First-principles data

orthorhombic Na₂Yb₉Sn₃O₄ (Cmmm) by r²SCAN+rVV10 -> volume 20.6 Å³/atom
trigonal Mg₃BeGa₅(0001) slab (P321) by DFT-r2SCAN -> surface energy 0.91 J/m2
tetragonal Mg₅Tl₂In₁₂Si₅As₄P₂₀ (I-42m) by DFT-r2SCAN -> shear modulus 34 GPa, Young's modulus 87 GPa
orthorhombic PbP₂N₄ (Pna2₁) by r²SCAN+rVV10 -> volume 13.1 Å³/atom
hexagonal Fe₂AlC (P6₃/mmc) by DFT-r2SCAN -> energy of formation 0.04 eV/atom
Mn10Si9BN20 (I-4) by DFT-r2SCAN -> shear modulus 103 GPa, Young's modulus 264 GPa
orthorhombic Ba₂Pt(010) slab (Pnma) by r²SCAN+rVV10 -> surface energy 0.42 J/m2
Ba10Bi4O3 (I4/mmm) by r²SCAN+rVV10 -> shear modulus 21 GPa, Young's modulus 53 GPa
tetragonal Pb₂ZrO₆ (P4₂/mnm) by DFT-HSE06 -> theoretical band gap 2.26 eV
BiAsO3 (P21/c) by r²SCAN+D4 -> theoretical band gap 3.04 eV
tetragonal Si₆Se (I-4m2) by the study of doping limits (r²SCAN+rVV10, against HSE06's band edges) -> n-type doping limit below the conduction-band bottom -1.51 eV, p-type doping limit above the valence-band top -0.56 eV
triclinic SrLa₃Sc₂Ir₂O₁₂ (P1) by DFT-r2SCAN (remark: the magnetic order is undecided) -> net moment 0.05 μB/atom
hexagonal Ca₃Ho₃MnBi₂ (P-62m), face: (0 0 1) by r²SCAN, with faces that a learned potential relaxed and DFT didn't -> formation energy of a 5 nm particle, from slabs that a learned potential relaxed and DFT didn't -0.344 eV per atom
hexagonal KZr₂O₂N(0001) slab (P-6m2) by DFT-r2SCAN -> surface energy 0.42 J/m2
monoclinic Sc₅Te₄Se₄ (P2/m) by r²SCAN+rVV10 -> density 4.93 g/cm³, energy above competing phases 105 meV/atom, cohesive energy 4.78 eV/atom, states at Fermi level 0.32 per eV per atom
orthorhombic Sr₂CO₄ (Pnma) by r²SCAN+rVV10 -> density 5.02 g/cm³, energy above competing phases 38 meV/atom, cohesive energy 5.89 eV/atom
cubic PbLu₂S₄ (Fd-3m) by DFT-HSE06 -> theoretical least direct gap 2.77 eV
LuGe2O5F (Pnma) by DFT-r2SCAN -> net moment 0.00 μB/atom
orthorhombic ordered Hg₀.₅Cd₀.₅P₂ (F222) by DFT-HSE06 -> theoretical least direct gap 1.60 eV, theoretical band gap with spin-orbit coupling 0.69 eV
rhombohedral LaGaO3 (R-3c), ion: O, by: vacancy, directions: 3 by HSE06 (on a learned potential's structures, which DFT didn't relax again where its forces were small, with any size correction from that potential's own relaxations, and in HSE06's lattice) -> migration barrier for O by vacancies in all three directions, by HSE06 0.36 eV
rhombohedral Ge₂TeI₂ (R-3m) by r²SCAN+rVV10 -> net moment 0.00 μB/atom
orthorhombic CaCoAlO₄(101) slab (Pnma), spin-restricted by DFT-r2SCAN -> surface energy 1.74 J/m2
hexagonal K₅PS(20-21) slab (P6₃/mmc) by r²SCAN+rVV10 (remark: perhaps lowered by a distortion) -> surface energy 0.31 J/m2
monoclinic Li₇Zn₄InSi₄S₁₆ (P2) by DFT-HSE06 -> theoretical band gap 0.97 eV